Formula; Space group; System; Functional; Remark; Result
bare Si(100)-p(2×2) with buckled dimers; -; reaction AlCl3 → AlCl2* + Cl* (dissociative adsorption), 1.18 nm² cell; r2SCAN+rVV10; -; "product bond length r(Al–Si) for the newly formed bond 2.53 angstrom; product bond length r(Cl–Si) for the newly formed bond 2.08 angstrom"
gaseous AlH3(NMe3); -; name: trihydrido(trimethylamine)aluminium; G0W0@ωB97X-D3(BJ)//ωB97X-D3(BJ); not checked against measurements; "vertical ionization energy from occupied level 2 (counted from the HOMO, degenerate levels as one) 11.2 eV; vertical ionization energy from occupied level 3 (counted from the HOMO, degenerate levels as one) 13.5 eV; vertical ionization energy from occupied level 4 (counted from the HOMO, degenerate levels as one) 14.0 eV; vertical ionization energy from occupied level 5 (counted from the HOMO, degenerate levels as one) 14.3 eV; vertical ionization energy from occupied level 6 (counted from the HOMO, degenerate levels as one) 15.2 eV; vertical ionization energy from occupied level 7 (counted from the HOMO, degenerate levels as one) 17.1 eV"
NH2/NH-terminated β-Si3N4(0001) with 6.0 NH2 nm⁻² and 6.0 NH nm⁻²; -; "Si atom (in Cl4H3N2Si2; bonded to 3 Cl and Si) of the adsorbed product of the step N-Si(SiCl3)Cl2* + N2H4 → N-Si(SiCl3)Cl(NHNH2)* + HCl (earlier: Si2Cl6 binds at N-H and loses Cl as HCl; SiCl3 = trichlorosilyl), coverage 0.67 per nm²"; PBEsol ΔSCF on r2SCAN+rVV10 geometries; "its lab check passed, but had no case like this; the product may have lower forms"; "Si 2p3/2 binding energy (referenced to the vacuum level of the adsorbate-free surface, calibrated to one measured line) 107.10 eV; ΔBE(Si 2p3/2) vs. the substrate peak 2.55 eV"
reaction Ru(cymene)(tmm)* → Ru(tmm)* + cymene* on Ru(0001) precovered with 7.5 NH per nm²; -; 1.59 nm² cell, cymene: p-cymene, tmm: trimethylenemethane; RPBE//rev-vdW-DF2; "the layer has a lower arrangement that the search missed; the path may rise further; only an estimate, as no saddle converged; the reactant is unbound in this method, so this means little"; E_a from the adsorbed reactant 0.67 eV
gaseous InF3(PMe3); -; name: trifluoro(trimethylphosphine)indium; binary-encounter-Bethe (BEB) theory on G0W0 levels//ωB97X-D3(BJ); not checked against measurements; "electron-impact total ionization cross section (TICS) at 100 eV 19.4 Å²; electron-impact total ionization cross section (TICS) at 200 eV 16.5 Å²; electron-impact total ionization cross section (TICS) at 500 eV 10.3 Å²; electron-impact total ionization cross section (TICS) at 1000 eV 6.44 Å²"
initially bare Si0.5Ge0.5(100), with buckled dimers (p(2×2)), after adsorbing 6.5 O per nm²; -; reaction H2O(g) → O(surface) + H2(g), 1.23 nm² cell; rev-vdW-DF2//r2SCAN+rVV10; "r2SCAN+rVV10 missed its lab check on metals; a rebuilt layer, which a real surface needn't reach; one random arrangement of the alloy"; mean energy change of the reaction on going from zero to this coverage -1.58 eV
an extra Bi atom in amorphous Ir45Ta55; -; relaxed from the largest voids, mean over sites; DFT-r2SCAN; "this method missed its lab check; a learned potential made the glass; single hops understate the barrier to diffusion"; min E_m (single hop) 1.63 eV
bare (111) surface of cubic bixbyite In2O3; -; "etch step *OH + *OH → *O + H2O(g) (H2O forming from OH and a neighbouring OH; once the site has reacted with 2 HF), 1.78 nm² cell"; r2SCAN+rVV10; "not checked against measurements; the initial surface may have a lower form"; ΔE_r (final state: separated products) 2.84 eV
Co adatom on pseudomorphic 2 ML Rh/Cu(111); -; -; RPBE; "not checked against measurements; probably depends on the cell's size; the added element's arrangement is assumed"; "lowest-barrier direction's hop activation energy 0.143 eV; surface migration energy by the hopping mechanism, second easiest direction 0.143 eV"
amorphous phase of In-Ga-Zn-O with 4:2:3 cation stoichiometry; -; "O atom (bonded to 1 In, 1 Ga and 1 Zn; 2.75 Å from the defect) at an O vacancy with one H 3.5 Å away (charge -1; as H on metal; the missing O was bonded to 3 In and 1 Zn; the metals nearest to the vacant site are In at 1.9 Å, In at 2.2 Å, In at 2.2 Å, In at 2.4 Å and Zn at 2.9 Å)"; DFT-r2SCAN; "not checked against measurements; a learned potential made the glass; it may ionize in a larger cell; metals trap two of the electrons, and in HSE06 such forms are almost never as stable as charge +1; without the cell's charged background, about 0.2 eV higher per unit of positive charge; with the core hole its sign may differ"; "initial-state O 1s binding energy relative to the average for oxygen in the defect-free film 0.09 eV; O 1s binding energy shift in the initial-state approximation, relative to the same atom without the defect 0.44 eV"
Ta2C; P-3m1; solute Ge atoms, rich limits set by the pure elements or spontaneous vacancies, ignoring other compounds; RPBE on r2SCAN geometries; the same calculation in r2SCAN missed its lab check; "Ta-rich equilibrium activation enthalpy of diffusion via V_Ta, with its most stable site as the zero of energy 8.22 eV; equilibrium activation energy for diffusion by the Ta vacancy mechanism, relative to its most stable site (C-rich limit) 6.94 eV"
low-cristobalite SiO2(101) covered with NH2 at an areal density of 4.9 nm⁻²; -; "N atom (in C6H18N3Sn; bonded to 2 C and Sn; one of 3 alike) of the adsorbed product of the step N-H* + Sn(NMe2)4 → N-Sn(NMe2)3* + HNMe2, coverage 0.61 per nm²"; HSE06 ΔSCF on r2SCAN+rVV10 geometries; "not checked against measurements; one of several forms of this termination; the surface is metastable, as it has a lower form; the product may have lower forms"; N 1s binding energy shift with respect to N bound to 2 C and one Sn in gas-phase TDMASn -0.88 eV
Tb-doped monoclinic Hf0.5Zr0.5O2 (P21/c) with Tb on 6.25% of cation sites and charge-compensating vacancies on 1.56% of O sites; -; stress-free, one quasi-random Hf15Zr15Tb2O63 cell; r2SCAN+rVV10; not checked against measurements; ΔE relative to the polar Pca2_1 phase -26.4 meV per formula unit
reactant complex of the gas-phase oxidative addition Ru(PhEt) + HBr → RuH(PhEt)Br; -; "triplet; PhEt: ethylbenzene"; r2SCAN-D4//ωB97X-D3(BJ) (ωB97X-V for some structures); not checked against measurements; H − H(separated reactants) at 298 K -68.6 kJ/mol
wurtzite AlN; P6_3mc; complex of substitutional Li on the Al site and substitutional Mg on the Al site, charge -1, spin 1, about Cs symmetry, nucleus: Al with 4 N at 1.85 to 1.91 Å, 1.85 Å from the atom with the most spin, mean of 2 alike; DFT-HSE06; the isotropic part lacks core polarization; "smallest-magnitude principal component of A(²⁷Al) -13.3 MHz; principal ²⁷Al hyperfine coupling of second-largest magnitude -14.9 MHz; aluminum-27 A-tensor principal value with the largest magnitude -15.1 MHz"
Ir(hfac)(CO)2 adsorbed on Ir(111) precovered with 5.6 NH per nm²; -; 1.61 nm² cell, hfac: hexafluoroacetylacetonate; optB88-vdW//rev-vdW-DF2; "the same calculation in rev-vdW-DF2 missed its lab check on clean surfaces; the layer rearranges into a lower form than its reference; the layer has a lower arrangement that the search missed; the search may have missed a lower arrangement of the layer"; E_ad (negative = bound) -2.84 eV
pre-reactive complex for the protonolysis reaction Nb(CH3O)3F2 + CH3OH → Nb(CH3O)4F + HF in the gas phase; -; singlet; r2SCAN-D4//ωB97X-D3(BJ); not checked against measurements; H − H(separated reactants) at 298 K -68.9 kJ/mol
PtAl2; Fm-3m; fluorite-type structure, under a constant hydrostatic pressure of 8 GPa, in shear on (001) along [110], other stresses relaxed, stress and strain counted from the hydrostatic state; DFT-r2SCAN; past the first instability in r2SCAN; "shear stress (true) at 30.5% applied shear strain 8.86 GPa; shear stress (true) at 31.5% applied shear strain 9.13 GPa; shear stress (true) at 32.4% applied shear strain 8.88 GPa"
gaseous WOF4; -; name: tetrafluorooxotungsten; G0W0@ωB97X-D3(BJ)//ωB97X-D3(BJ); not checked against measurements; "vertical ionization energy from occupied level 7 (counted from the HOMO, degenerate levels as one) 17.9 eV; vertical ionization energy from occupied level 8 (counted from the HOMO, degenerate levels as one) 18.2 eV; vertical ionization energy from occupied level 9 (counted from the HOMO, degenerate levels as one) 18.4 eV; vertical ionization energy from occupied level 10 (counted from the HOMO, degenerate levels as one) 18.8 eV; vertical ionization energy from occupied level 11 (counted from the HOMO, degenerate levels as one) 30.0 eV; vertical ionization energy from occupied level 12 (counted from the HOMO, degenerate levels as one) 37.2 eV"
bare (001) face of tetragonal-phase SrTiO3, terminated by a SrO plane; -; etch step PF3(g) → F (on 3 Sr and 1 Ti) + PF2 (on 1 O and 2 Sr), with the surface's Ti-O, Sr-O and Sr-O parted (PF3 breaking its P-F bond), 1.21 nm² cell; r2SCAN+rVV10; "the saddle covers only a later part of the step; the saddle may be that of another motion"; "TS Bader partial charge on the reacting Sr atom 1.66 e; TS Bader partial charge on the reacting O atom -1.56 e; TS Bader partial charge on the reacting P atom 2.34 e; TS Bader partial charge on the reacting F atom -0.85 e"
post-reaction complex of the gas-phase protolysis Ta(CH3O)5 + HI → Ta(CH3O)4I + CH3OH; -; singlet; ωB97X-D3(BJ); -; "r(H–O) for the bond made in the reaction 0.97 angstrom; H-O MBO (bond formed on reaction) 0.91"
ferroelectric LiTaO3; R3c; substitutional Cu on the Li site; DD-RSH-CAM; this method missed its lab check on levels; "no-phonon line energy for electron trapping by the defect in charge state +2 4.80 eV; relaxation energy E_rel (electron capture, initial charge +2) 1.40 eV; mean phonon energy of the q → q − 1 electron-capture transition with q = +2 71 meV; lower limit of the Huang-Rhys parameter for electron capture at q = +2 19.8; configuration-coordinate crossing-point barrier for electron capture by the +2 charge state 2.06 eV; luminescence peak if a centre of charge +2 captures an electron radiatively 3.40 eV"
pristine (111) facet of Au; -; ordered monolayer of the carboxylic acid C12H22O2 (R-COOH → RCOO* + ½ H2, R = undec-10-enyl), 4.58 molecules per nm², 1 per cell; optB88-vdW on rev-vdW-DF2 geometries; "this kind of calculation missed its lab check; such changes were mostly too negative; noisy by about 0.05 eV; without the herringbone reconstruction"; Φ_coated − Φ_uncoated -0.56 eV
rutile GeO2; P42/mnm; interstitial Sb, in the lowest form on its migration path; DFT-HSE06; "a rival form or path lies close; not checked against measurements"; "relaxation volume ΔV_rel of the +3 charge state, Fermi energy at the valence band edge 31.6 Å³; V_rel (q = +3, E_F = CBM) 57.0 Å³"